## PdSeO3 (C2/m), interstitial H
HSE06 results
remark: further charges may be stable
trap level Et − Ev (0/+): 1.61 eV
trap depth Ec − Et (0/+): 0.58 eV

## beta-gallia, beryllium–vacancy defect pair (BeGa–VGa)
r2SCAN results
remark: Be_Ga–v_Ga(-4) may not be converged; Be_Ga–v_Ga can rearrange into a lower defect; v_Ga can rearrange into a lower defect
binding energy Eb for (Be(Ga)–V(Ga))^{4-} formed from Be(Ga)^{-} + V(Ga)^{3-} (positive if bound): -0.85 eV

## SrN (C2/m), neutral N vacancy, site 4i at 0.25 0 0.75, N-rich
r2SCAN results
energy of formation with atoms fixed at their unrelaxed positions: 2.22 eV
Δμ_tot: 1 μ_B

## MnC2O4·2H2O (C2/c), (20-1) surface, ending in 2 H over O and MnC2O4, from the bulk band edges
HSE06 results
VBM depth below vacuum: 5.36 eV

## Ca2Ge3O8 (C2/m), Cl on O's site, site 4i at 0.39 0 0.54, in the growth that favours it most
r²SCAN with HSE06 band edges results
formation energy at the VBM for charge state +1: -1.37 eV
formation energy at the VBM for charge state -1: 7.69 eV

## BiInTeS2 (P2_1/m, #11), fluorine on the sulfur site (FS), site 2e at 0.9 0.25 0.57
HSE06 results
trap level Et − Ev (-/+): 1.50 eV
trap depth Ec − Et (-/+): 0.11 eV

## MgCuP (Pnma, #62)
r2SCAN results
E_f: -0.51 eV per atom

## AgCuCdSnSe4 (I-4, #82), magnesium on the copper site (MgCu), in the growth that favours it most
r²SCAN+rVV10 with HSE06 band edges results
formation energy with the Fermi level at midgap: 0.15 eV